RPBE gives the (100) surface of Zr4CN3 (Pm-3m) (slab: large) an adsorption energy of H by RPBE of 0.02 eV.